Simulation summary

calcium bismuth tantalate (space group Cmc2₁)
functional: HSE06 hybrid DFT
calculated lowest direct bandgap: 4.27 eV
calculated band gap with SOC: 4.00 eV

Ag₂MoO₄(110)/CaF₂(110) heterointerface
functional: r2SCAN+rVV10 with HSE06 band edges
VBM of Ag₂MoO₄ relative to CaF₂: 2.82 eV
CBM of Ag₂MoO₄ relative to CaF₂: -3.18 eV

W3Mg on amorphous Al2O3
functional: r2SCAN meta-GGA
remark: a learned potential made the glass; this method failed a lab check: effective work function on HfO₂
effective gate work function φ_m,eff: 3.50 eV

Fd-3m MgIn2S4(100) on Ibam SiS2(010)
functional: r2SCAN+rVV10
work of separation: 0.166 J/m2
shortest film–substrate distance: 3.14 Å
interface dipole (ID): 0.278 eV